{"formula": "PtPd2Al", "sg": "Fmmm", "case": "+2% uniaxial strain along [100]", "xc": "DFT (r2SCAN)", "a [angstrom]": 7.715, "lattice parameter b [angstrom]": 7.637, "unit-cell edge length c [angstrom]": 7.978, "ρ_calc [g/cm3]": 12.29, "average nearest-neighbor distance ⟨dNN⟩ [angstrom]": 2.564, "shortest Pd–neighbor distance in the first coordination shell [angstrom]": 2.521}
{"formula": "K2CdSiTe4", "sg": "#42", "case": "biaxial ε∥ = +2.25%, (010) plane", "xc": "hybrid DFT (HSE06)", "a [angstrom]": 12.51, "lattice parameter b [angstrom]": 12.19, "unit-cell edge length c [angstrom]": 22.00, "ρ_calc [g/cm3]": 4.331, "average nearest-neighbor distance ⟨dNN⟩ [angstrom]": 2.869, "shortest K–neighbor distance in the first coordination shell [angstrom]": 3.565}
{"formula": "V2GaS4", "sg": "#141", "case": "uniaxial [110] strain of +1%", "xc": "DFT (PBEsol)", "a [angstrom]": 7.038, "unit-cell edge length c [angstrom]": 9.909, "ρ_calc [g/cm3]": 4.058, "average nearest-neighbor distance ⟨dNN⟩ [angstrom]": 2.318, "shortest V–neighbor distance in the first coordination shell [angstrom]": 2.407, "maximum distance from V to its first-shell neighbors [angstrom]": 2.414}
{"formula": "SrNiO3", "sg": "P63mc", "case": "-0.75% biaxial strain in the (11-20) plane", "xc": "hybrid DFT (HSE06)", "a [angstrom]": 5.379, "unit-cell edge length c [angstrom]": 4.742, "ρ_calc [g/cm3]": 5.403, "average nearest-neighbor distance ⟨dNN⟩ [angstrom]": 2.003, "shortest O–neighbor distance in the first coordination shell [angstrom]": 1.842, "maximum distance from O to its first-shell neighbors [angstrom]": 1.855}
{"formula": "Ta3Ru", "sg": "#123", "case": "biaxial ε∥ = -1.5%, (001) plane", "xc": "DFT (r2SCAN)", "a [angstrom]": 3.156, "unit-cell edge length c [angstrom]": 6.672, "ρ_calc [g/cm3]": 16.09, "average nearest-neighbor distance ⟨dNN⟩ [angstrom]": 2.769, "shortest Ta–neighbor distance in the first coordination shell [angstrom]": 2.752, "maximum distance from Ta to its first-shell neighbors [angstrom]": 3.450}
{"formula": "Pt4NiAl2Co3", "sg": "#38", "xc": "DFT (PBEsol)", "a [angstrom]": 3.642, "lattice parameter b [angstrom]": 3.763, "unit-cell edge length c [angstrom]": 18.79, "ρ_calc [g/cm3]": 13.79, "average nearest-neighbor distance ⟨dNN⟩ [angstrom]": 2.563}
{"formula": "La8Al2Sb2SeS3", "sg": "C2/m", "xc": "DFT (r2SCAN)", "a [angstrom]": 15.34, "lattice parameter b [angstrom]": 8.663, "unit-cell edge length c [angstrom]": 8.950, "ρ_calc [g/cm3]": 5.432, "average nearest-neighbor distance ⟨dNN⟩ [angstrom]": 3.072, "conventional unit cell angle β [degrees]": 125.5}
{"formula": "MgZn2InGaO6", "sg": "#6", "xc": "DFT (r2SCAN)", "a [angstrom]": 5.739, "lattice parameter b [angstrom]": 3.306, "unit-cell edge length c [angstrom]": 13.91, "ρ_calc [g/cm3]": 5.531, "average nearest-neighbor distance ⟨dNN⟩ [angstrom]": 1.966, "conventional unit cell angle β [degrees]": 97.66}
{"formula": "MgAgZn2Se4", "sg": "Fmm2", "xc": "DFT (r2SCAN)", "a [angstrom]": 7.987, "lattice parameter b [angstrom]": 7.990, "unit-cell edge length c [angstrom]": 12.24, "ρ_calc [g/cm3]": 4.924, "average nearest-neighbor distance ⟨dNN⟩ [angstrom]": 2.483}
{"formula": "Hf4ZrN4", "sg": "I4/m", "case": "-1% biaxial strain in the (001) plane", "xc": "DFT (r2SCAN)", "a [angstrom]": 7.129, "unit-cell edge length c [angstrom]": 4.549, "ρ_calc [g/cm3]": 12.37, "average nearest-neighbor distance ⟨dNN⟩ [angstrom]": 2.201, "shortest Hf–neighbor distance in the first coordination shell [angstrom]": 2.188, "maximum distance from Hf to its first-shell neighbors [angstrom]": 2.275}
{"formula": "FeC4O4", "sg": "#72", "case": "uniaxial [100] strain of +2%", "xc": "r2SCAN+rVV10", "a [angstrom]": 6.747, "unit-cell edge length c [angstrom]": 5.420, "ρ_calc [g/cm3]": 2.251, "average nearest-neighbor distance ⟨dNN⟩ [angstrom]": 1.223, "shortest O–neighbor distance in the first coordination shell [angstrom]": 1.151, "maximum distance from O to its first-shell neighbors [angstrom]": 1.152}
{"formula": "ordered Hf2.5Zr0.5CP", "sg": "#38", "case": "biaxial ε∥ = +3%, (100) plane", "xc": "DFT (r2SCAN)", "a [angstrom]": 8.434, "lattice parameter b [angstrom]": 3.522, "unit-cell edge length c [angstrom]": 11.21, "ρ_calc [g/cm3]": 10.67, "average nearest-neighbor distance ⟨dNN⟩ [angstrom]": 2.364, "shortest C–neighbor distance in the first coordination shell [angstrom]": 2.226}
{"formula": "Sc4N2Se3", "sg": "C2/m", "xc": "hybrid DFT (HSE06)", "a [angstrom]": 12.52, "lattice parameter b [angstrom]": 3.684, "unit-cell edge length c [angstrom]": 9.564, "ρ_calc [g/cm3]": 4.308, "average nearest-neighbor distance ⟨dNN⟩ [angstrom]": 2.234, "conventional unit cell angle β [degrees]": 129.0}
{"formula": "ZrSn2PtS8", "sg": "#156", "xc": "r2SCAN+rVV10", "a [angstrom]": 3.632, "unit-cell edge length c [angstrom]": 22.94, "ρ_calc [g/cm3]": 4.943, "average nearest-neighbor distance ⟨dNN⟩ [angstrom]": 2.523, "shortest S–neighbor distance in the first coordination shell [angstrom]": 2.408, "maximum distance from S to its first-shell neighbors [angstrom]": 2.564}
{"formula": "Ti4Ru2Fe4Ir2Zn3Ga", "sg": "Fmm2", "xc": "DFT (r2SCAN)", "remark": "doubtful", "a [angstrom]": 8.439, "lattice parameter b [angstrom]": 8.527, "unit-cell edge length c [angstrom]": 12.14, "ρ_calc [g/cm3]": 9.635, "average nearest-neighbor distance ⟨dNN⟩ [angstrom]": 2.578, "shortest Fe–neighbor distance in the first coordination shell [angstrom]": 2.533}
{"formula": "SrAg2GeS3Se", "sg": "#4", "xc": "hybrid DFT (HSE06)", "a [angstrom]": 7.118, "lattice parameter b [angstrom]": 6.856, "unit-cell edge length c [angstrom]": 7.771, "ρ_calc [g/cm3]": 4.827, "average nearest-neighbor distance ⟨dNN⟩ [angstrom]": 2.414, "conventional unit cell angle β [degrees]": 90.80}
{"formula": "SrCu3", "sg": "R-3m", "xc": "DFT (r2SCAN)", "a [angstrom]": 4.174, "unit-cell edge length c [angstrom]": 15.70, "ρ_calc [g/cm3]": 5.849, "average nearest-neighbor distance ⟨dNN⟩ [angstrom]": 2.572}
{"formula": "Ga2SiGeO6", "sg": "P31m", "case": "at 12 GPa", "xc": "hybrid DFT (HSE06)", "a [angstrom]": 4.815, "unit-cell edge length c [angstrom]": 5.561, "ρ_calc [g/cm3]": 4.999, "average nearest-neighbor distance ⟨dNN⟩ [angstrom]": 1.742, "shortest O–neighbor distance in the first coordination shell [angstrom]": 1.627, "maximum distance from O to its first-shell neighbors [angstrom]": 1.913}
{"formula": "TaMo2B2", "sg": "#127", "case": "biaxial ε∥ = +1.6%, (001) plane", "xc": "DFT (r2SCAN)", "a [angstrom]": 6.188, "unit-cell edge length c [angstrom]": 3.143, "ρ_calc [g/cm3]": 10.88, "average nearest-neighbor distance ⟨dNN⟩ [angstrom]": 2.232, "shortest Mo–neighbor distance in the first coordination shell [angstrom]": 2.391, "maximum distance from Mo to its first-shell neighbors [angstrom]": 2.456}
{"formula": "TiPt5P", "sg": "P4/mmm", "xc": "DFT (r2SCAN)", "a [angstrom]": 3.936, "unit-cell edge length c [angstrom]": 6.881, "ρ_calc [g/cm3]": 16.42, "average nearest-neighbor distance ⟨dNN⟩ [angstrom]": 2.547, "shortest Ti–neighbor distance in the first coordination shell [angstrom]": 2.783, "maximum distance from Ti to its first-shell neighbors [angstrom]": 2.789}
{"formula": "HfTiSnS6", "sg": "#146", "xc": "HSE06+D3", "a [angstrom]": 6.172, "unit-cell edge length c [angstrom]": 18.03, "ρ_calc [g/cm3]": 4.501, "average nearest-neighbor distance ⟨dNN⟩ [angstrom]": 2.460}
{"formula": "Ba3CaRh2O8", "sg": "P-3m1", "xc": "DFT (r2SCAN)", "a [angstrom]": 5.826, "unit-cell edge length c [angstrom]": 7.852, "ρ_calc [g/cm3]": 5.654, "average nearest-neighbor distance ⟨dNN⟩ [angstrom]": 2.091}
{"formula": "ordered GeSe0.5Te0.5", "case": "atomically thin sheet, uniaxial Δa/a0 = -1.5%, with a the shortest lattice vector", "xc": "DFT (PBEsol)", "a [angstrom]": 3.994, "lattice parameter b [angstrom]": 4.241, "average nearest-neighbor distance ⟨dNN⟩ [angstrom]": 2.595, "thickness excluding van der Waals radii [angstrom]": 2.843, "shortest Te–neighbor distance in the first coordination shell [angstrom]": 2.725, "maximum distance from Te to its first-shell neighbors [angstrom]": 2.808}
{"formula": "Sr3AsClBr2", "sg": "P4/mmm", "xc": "hybrid DFT (HSE06)", "a [angstrom]": 6.175, "unit-cell edge length c [angstrom]": 6.283, "ρ_calc [g/cm3]": 3.695, "average nearest-neighbor distance ⟨dNN⟩ [angstrom]": 3.088, "shortest Cl–neighbor distance in the first coordination shell [angstrom]": 3.088, "maximum distance from Cl to its first-shell neighbors [angstrom]": 3.088}